Computed values

Formula & Symmetry & Method & Average distance from Si to its 4 nearest neighbors [Å] \\
\hline
Ge1 O4 Si1 & P21 & DFT (PBEsol) & 1.624 \\